Simulation summary

Task: estimate the RPBE on r2SCAN+rVV10 geometries result for a shorted metal-ferroelectric-metal structure of Pca2_1 Hf0.5Zr0.5O2(001) with Ir(110) as top and bottom electrodes (8 cation planes thick, ordered alloy, fcc Ir strained to fit the film, abrupt single-domain model, polarization counted from cubic fluorite) (remark: the same calculation in r2SCAN+rVV10 missed its lab check; includes any change in the interface's bonding).
Answer: electron barrier with polarization pointing away from the electrode minus that with it pointing toward the electrode -0.37 eV

Task: estimate the PBEsol with a finer k-mesh on r2SCAN+rVV10 geometries result for a shorted capacitor of polar (Pca21) Hf0.5Zr0.5O2 (001) between Mo(110) electrodes (8 cation planes thick, ordered alloy, at +1% biaxial strain, bcc Mo strained to fit the film, abrupt single-domain model, polarization counted from cubic fluorite) (remark: the same calculation in r2SCAN+rVV10 missed its lab check; includes any change in the interface's bonding).
Answer: electron barrier with polarization pointing away from the electrode minus that with it pointing toward the electrode 0.16 eV

Task: estimate the PBEsol with a finer k-mesh on r2SCAN+rVV10 geometries result for a tetragonal P4mm PbTiO3(001) ferroelectric capacitor with Al(001) electrodes under short-circuit boundary conditions (16 cation planes thick, ending in TiO2 below and PbO above, fcc Al strained to fit the film, abrupt single-domain model, at the bottom electrode) (remark: the same calculation in r2SCAN+rVV10 missed its lab check; carriers spilled into the film in r2SCAN+rVV10, so barriers and fields reflect a pinned band edge, not the interface; an electrode reconstructed; sensitive to the k-mesh; includes any change in the interface's bonding).
Answer: electron barrier with polarization pointing away from the electrode minus that with it pointing toward the electrode 0.49 eV

Q: What does PBEsol with a finer k-mesh on r2SCAN+rVV10 geometries give for a short-circuited MoSi2(110)/wurtzite Al0.86B0.14N(0001)/MoSi2(110) capacitor (8 cation planes thick, ordered alloy with zigzag chains of the rarer cation, tetragonal MoSi2 strained to fit the film, abrupt single-domain model) (remark: the same calculation in r2SCAN+rVV10 missed its lab check; an electrode reconstructed; includes any change in the interface's bonding)?
A: The electron barrier with polarization pointing away from the electrode minus that with it pointing toward the electrode is 0.34 eV.